crystal & case & theory & remark & result \\
\hline
bare (100) face of TiN & reaction [C6H5N]H* + InCp → [C6H5N]In* + CpH (InCp = (cyclopentadienyl)indium) at a full inhibitor layer of aniline (bound by aniline → C6H6N* + ½ H2; 4.5 per nm²), less one molecule per cell,, 1.78 nm² cell, gas at 10 Pa & transition-state theory on r2SCAN+rVV10 & not checked against measurements; with estimated vibrations & log10 of the back-reaction rate constant in s⁻¹ at 250 °C 5.9; Arrhenius activation energy for desorption of the gaseous product at 250 °C 0.63 eV; log10 of the product desorption prefactor in s⁻¹ (250 °C) 16.6; 250 °C desorption rate constant of the gaseous product, as log10(k/s⁻¹) 10.5; base-10 logarithm of the reactive sticking coefficient, 250 °C -12.2 \\
bare W(110) slab & reaction MoCl5 → MoCl4* + Cl* at a full inhibitor layer of pinacolborane (bound by HBpin → BC6H12O2* + ½ H2; 2.7 per nm²), 1.48 nm² cell, gas at 10 Pa & transition-state theory on optB88-vdW//r2SCAN+rVV10 & not checked against measurements; each molecule is taken to wait as the bound ion; from a constrained structure, not a true saddle; the inhibitors move aside, over an unknown barrier; the rate leaves out the wait in a deeper state, so may be far too fast; the top may be a constrained point on the way into the layer; with estimated vibrations & log10 of the back-reaction rate constant in s⁻¹ at 400 °C -7.2; base-10 logarithm of the reactive sticking coefficient, 400 °C -0.6 \\
amorphous HfO2 with 6.7 OH per nm² & reaction [C6H6O3P]* + HfCl4 → Cl* + [C6H6O3P]HfCl3* at a full inhibitor layer of phenylphosphonic acid (bound by PhPO3H2 + OH* → PC6H5O3* + H* + H2O; 3.3 per nm²), 1.19 nm² cell, gas at 10 Pa & transition-state theory on rev-vdW-DF2//r2SCAN+rVV10 & not checked against measurements; from a constrained structure, not a true saddle; in the adsorbed product the ligand only bridges to the surface; one patch of a glass that a learned potential made; the top may be a constrained point on the way into the layer; the top of the way in, as none of the reaction's own was located; with estimated vibrations & log10 of the back-reaction rate constant in s⁻¹ at 250 °C 5.3 \\
Ru(0001) with O adatoms occupying 25% of the hcp hollow sites in a (2×2) array & reaction Ru(tmm)(CO)3 → C7H5O3Ru* + H* (by C-H scission, on the surface's metal atoms; Ru(tmm)(CO)3 = tricarbonyl(trimethylenemethane)ruthenium) at a full inhibitor layer of (dimethylamino)trimethylsilane (bound by SiMe3(NMe2) → SiC3H9* + C2H6N*; 1.1 per nm²), 1.76 nm² cell, gas at 10 Pa & transition-state theory on r2SCAN+rVV10 & not checked against measurements; no path to this product was searched; the inhibitors move aside, over an unknown barrier; with estimated vibrations & log10 of the back-reaction rate constant in s⁻¹ at 250 °C 6.1 \\
bare Cu(111) slab & reaction HfCpCl3 → Hf(C5H5)Cl2* + Cl* (HfCpCl3 = trichloro(cyclopentadienyl)hafnium) at a full inhibitor layer of acetic acid (bound by AcOH → C2H3O2* + ½ H2; 6.7 per nm²), less one molecule per cell,, 1.48 nm² cell, gas at 10 Pa & transition-state theory on optB88-vdW//r2SCAN+rVV10 & not checked against measurements; from a constrained structure, not a true saddle; the inhibitors move aside, over an unknown barrier; the top may be a constrained point on the way into the layer; with estimated vibrations & log10 of the back-reaction rate constant in s⁻¹ at 250 °C 12.8; log10(forward TOF / s⁻¹) at 250 °C, without the back reaction 4.1 \\